{"formula": "SiO₂(101) (α-cristobalite, 4.9 single silanols/nm²)", "case": "band of the bend of OH bonded to Si (the higher in wavenumber of 2 such; one mode per cell) at the reacting site after the step O-HfI3* + NH3 → O-HfI2(NH2)* + HI (earlier: HfI4 binds at O-H and loses I as HI), supercell cross-section 1.6 nm²", "xc": "r2SCAN+rVV10", "remark": "not checked against measurements; the product may have lower forms", "infrared intensity (per cell, field normal to the surface) [km/mol]": 17}